{"formula": "Fm-3m Pd(110) on Pbcn BiVO4(010)", "xc": "r2SCAN+rVV10", "remark": "this method failed a lab check: work of separation", "interface separation energy [J/m^2]": 1.20}
{"formula": "F-43m CdSe(110) on R-3m RbTbSe2(10-14)", "xc": "r2SCAN+rVV10", "interface separation energy [J/m^2]": 0.542, "minimum atom–atom distance between film and substrate [Å]": 2.71, "interfacial dipole [eV]": 1.29}
{"formula": "magnesium bromide (0001) [P-3m1] deposited on tin dioxide (100) [P42/mnm]", "xc": "r2SCAN+rVV10", "interface separation energy [J/m^2]": 0.234, "minimum atom–atom distance between film and substrate [Å]": 3.19, "interfacial dipole [eV]": -0.301}
{"formula": "aluminum arsenide (110) [F-43m] deposited on silver aluminum telluride (101) [I-42d]", "xc": "r2SCAN+rVV10", "interface separation energy [J/m^2]": 0.613, "minimum atom–atom distance between film and substrate [Å]": 2.46, "interfacial dipole [eV]": 0.0533}
{"formula": "bilayer TaCoTe4", "xc": "r2SCAN+rVV10", "remark": "this method failed a lab check: work of separation", "separation work [J/m^2]": 0.357}
{"formula": "palladium silicide (10-10) [P-62m] deposited on protactinium nitride (110) [Fm-3m]", "xc": "r2SCAN+rVV10", "interface separation energy [J/m^2]": 2.78, "minimum atom–atom distance between film and substrate [Å]": 2.48, "CPD [eV]": 1.90}
{"formula": "Bi2TeO6(010) [Cmce] deposited on beryllium selenide (110) [F-43m]", "xc": "r2SCAN+rVV10", "interface separation energy [J/m^2]": 1.28, "minimum atom–atom distance between film and substrate [Å]": 1.52, "interfacial dipole [eV]": -1.04}
{"formula": "platinum(111) [Fm-3m] deposited on tantalum digermanide (0001) [P6222]", "xc": "r2SCAN+rVV10", "interface separation energy [J/m^2]": 4.74, "minimum atom–atom distance between film and substrate [Å]": 2.52, "CPD [eV]": 1.25}
{"formula": "silver(100) [Fm-3m] deposited on Pd7Se2(10-1) [P21/c], coincidence cell 2", "xc": "r2SCAN+rVV10", "interface separation energy [J/m^2]": 2.34, "minimum atom–atom distance between film and substrate [Å]": 2.55, "CPD [eV]": -0.773}
{"formula": "lithium bromide (100) [Fm-3m] deposited on Ba2ZrO4(001) [I4/mmm]", "xc": "r2SCAN+rVV10", "interface separation energy [J/m^2]": 0.457, "minimum atom–atom distance between film and substrate [Å]": 1.80, "interfacial dipole [eV]": 1.04}
{"formula": "Fm-3m Ag(111) on Pnnm CaCl2(010)", "xc": "r2SCAN+rVV10", "remark": "this method failed a lab check: work of separation", "interface separation energy [J/m^2]": 0.379}
{"formula": "Cu6Sn5(001) [C2/c] deposited on copper(110) [Fm-3m], coincidence cell 4", "xc": "r2SCAN+rVV10", "interface separation energy [J/m^2]": 2.69, "minimum atom–atom distance between film and substrate [Å]": 2.36, "CPD [eV]": -0.0460}
{"formula": "molybdenum dioxide (010) [P21/c] deposited on PtAl(100) [P213]", "xc": "r2SCAN+rVV10", "interface separation energy [J/m^2]": 1.16, "minimum atom–atom distance between film and substrate [Å]": 1.78, "CPD [eV]": 1.47}
{"formula": "zirconium ditelluride (0001) [P-3m1] deposited on cesium hexachlorostannate (110) [Fm-3m]", "xc": "r2SCAN+rVV10", "remark": "this method failed a lab check: work of separation", "interface separation energy [J/m^2]": 0.147}
{"formula": "strontium selenide (100) [Fm-3m] deposited on YNiBi(110) [F-43m]", "xc": "r2SCAN+rVV10", "interface separation energy [J/m^2]": 0.722, "minimum atom–atom distance between film and substrate [Å]": 2.95, "interfacial dipole [eV]": -0.740}
{"formula": "P63/mmc BN(0001) on R-3m Sb2Te3(0001)", "xc": "r2SCAN+rVV10", "interface separation energy [J/m^2]": 0.287, "minimum atom–atom distance between film and substrate [Å]": 3.67, "interfacial dipole [eV]": -0.279}
{"formula": "YbIn(110) [Pm-3m] deposited on LaPt2(110) [Fd-3m]", "xc": "r2SCAN+rVV10", "interface separation energy [J/m^2]": 2.56, "minimum atom–atom distance between film and substrate [Å]": 2.66, "CPD [eV]": 0.307}
{"formula": "strontium zirconate (010) [Pnma] deposited on germanium telluride (100) [Fm-3m]", "xc": "r2SCAN+rVV10", "interface separation energy [J/m^2]": 0.915, "minimum atom–atom distance between film and substrate [Å]": 1.94, "interfacial dipole [eV]": -1.23}
{"formula": "tin(100) [I41/amd] deposited on niobium disilicide (10-10) [P6222], coincidence cell 2", "xc": "r2SCAN+rVV10", "interface separation energy [J/m^2]": 2.10, "minimum atom–atom distance between film and substrate [Å]": 2.78, "CPD [eV]": 0.450}
{"formula": "barium trisulfide (001) [P-421m] deposited on strontium metasilicate (10-1) [C2/c]", "xc": "r2SCAN+rVV10", "interface separation energy [J/m^2]": 0.724, "minimum atom–atom distance between film and substrate [Å]": 2.78, "interfacial dipole [eV]": 1.53}
{"formula": "gallium selenide (0001) [P63/mmc] deposited on SrGeTeO6(0001) [P312]", "xc": "r2SCAN+rVV10", "interface separation energy [J/m^2]": 0.289, "minimum atom–atom distance between film and substrate [Å]": 3.16, "interfacial dipole [eV]": 0.513}
{"formula": "magnesium germanium phosphide (110) [I-42d] deposited on potassium peroxide (110) [Cmce]", "xc": "r2SCAN+rVV10", "interface separation energy [J/m^2]": 0.635, "minimum atom–atom distance between film and substrate [Å]": 1.98, "interfacial dipole [eV]": 2.28}
{"formula": "Co2FeGa(110) [Fm-3m] deposited on HfGeTe4(010) [Cmc21]", "xc": "r2SCAN+rVV10", "remark": "this method failed a lab check: work of separation", "interface separation energy [J/m^2]": 0.954}
{"formula": "LaCd(100) [Pm-3m] deposited on CoPt(001) [P4/mmm]", "xc": "r2SCAN+rVV10", "interface separation energy [J/m^2]": 4.12, "minimum atom–atom distance between film and substrate [Å]": 2.95, "CPD [eV]": -2.26}
{"formula": "Pt(001) on SiO2(0001) (quartz structure)", "xc": "r2SCAN+rVV10", "remark": "this method failed a lab check: a work of adhesion's change between two substrates", "work of interfacial separation per unit area [J/m^2]": 0.380, "effective work of adhesion min(W_sep, 2γ_metal) [J/m^2]": 0.384, "equilibrium wetting angle θeq [°]": 148}
{"formula": "aluminum nitride (10-10) [P63mc] deposited on zirconia(100) [Pca21]", "xc": "r2SCAN+rVV10", "interface separation energy [J/m^2]": 2.31, "minimum atom–atom distance between film and substrate [Å]": 1.78, "interfacial dipole [eV]": -0.469}
{"formula": "P63/mmc Mg(10-11) on I41/amd Sn(100)", "xc": "r2SCAN+rVV10", "interface separation energy [J/m^2]": 1.39, "minimum atom–atom distance between film and substrate [Å]": 2.96, "CPD [eV]": -0.233}
{"formula": "Ba2Nb5O9(001) [P4/mmm] deposited on copper(111) [Fm-3m], coincidence cell 2", "xc": "r2SCAN+rVV10", "interface separation energy [J/m^2]": 1.38, "minimum atom–atom distance between film and substrate [Å]": 2.25, "CPD [eV]": -1.55}
{"formula": "Ba3In2O6(001) [I4/mmm] deposited on molybdenum ditelluride (0001) [P63/mmc]", "xc": "r2SCAN+rVV10", "interface separation energy [J/m^2]": 0.404, "minimum atom–atom distance between film and substrate [Å]": 3.50, "interfacial dipole [eV]": -0.532}
{"formula": "calcium stannate (0001) [R-3] deposited on barium nickelate (10-10) [P63/mmc]", "xc": "r2SCAN+rVV10", "interface separation energy [J/m^2]": 1.38, "minimum atom–atom distance between film and substrate [Å]": 2.30, "interfacial dipole [eV]": 0.593}
{"formula": "zinc tungstate (010) [P2/c] deposited on ScAlN2(010) [Pmc21] [wurtzite (10-10)], coincidence cell 2", "xc": "r2SCAN+rVV10", "interface separation energy [J/m^2]": 1.27, "minimum atom–atom distance between film and substrate [Å]": 1.92, "interfacial dipole [eV]": 0.876}
{"formula": "Rb2PtS2(001) [Immm] deposited on Cu2CdGeTe4(110) [I-42m]", "xc": "r2SCAN+rVV10", "interface separation energy [J/m^2]": 0.686, "minimum atom–atom distance between film and substrate [Å]": 2.24, "interfacial dipole [eV]": -2.92}